DFT results

PBE gives Pb₅In₃ (P3m1, No. 156) a calculated band gap E_g of 0.00 eV.

r²SCAN predicts that ordered Sn₀.₂₅Si₀.₂₅Ge₀.₅ (P3m1, No. 156) (P3m1 configuration, 25% heteroatomic pairs) has an electronic DOS in a window of about ±0.4 eV centered on the Fermi energy of 0.052 states/eV per atom.